First-principles data

RPBE on rescaled rev-vdW-DF2 geometries gives a layer of atomic H on the Mo(110) surface (10.7 H atoms/nm²) (remark: the same calculation in rev-vdW-DF2 missed its lab check on pure metals) a mean adsorption energy per H atom (H taken from gaseous ½ H2, negative if exothermic) of -0.57 eV.